DFT results

Compound & Symmetry & System & Functional & Result \\
\hline
TlBiSe2 & R-3m, rhombohedral & V_Tl^{0} defect, +1.2% biaxial strain in the (0001) plane of the ordered structure, 28-atom supercell & PBEsol & average outward movement of the atoms coordinating the defect site 0.016 Å; maximum host-atom displacement 0.059 Å \\
ordered Ga0.5Al0.5Sb & Cm, monoclinic & (11-20) biaxial strain, ε∥ = -1% & PBEsol & computed energy gap between occupied and unoccupied states 0.112 eV \\
Pd3Cu & I4/mmm, tetragonal & (1 0 0)-oriented surface, 7.6 Å thick layer & PBEsol & E_vac − EF 5.10 eV \\
Li3NbS4 & P-43m, cubic & - & GW (G0W0@PBE) & computed energy band gap 5.07 eV \\